DFT results

The initial uptake of (cyclopentadienyl)trimethoxohafnium with no inhibitor on amorphous Si₃N₄ (4.3 NH₂ and 4.3 NH per nm²) relative to amorphous SiO₂ (4.1 OH per nm²) (precursor at 10 Pa) was studied in transition-state theory on rev-vdW-DF2//r2SCAN+rVV10 (no better than guessing on published processes) (remark: this method missed its lab check on sticking probabilities; first steps on ideal surfaces, not a film's selectivity; one patch of a glass that a learned potential made; the slab has a lower form; this approach missed its lab check on selectivity), where its log10 of the uptake selectivity for Si₃N₄ over SiO₂ (ratio of rates) at 150 °C equals -5.4, its log10 of the uptake selectivity for Si₃N₄ over SiO₂ (ratio of rates) at 250 °C equals -5.7 and its log10 of the uptake selectivity for Si₃N₄ over SiO₂ (ratio of rates) at 350 °C equals -4.9.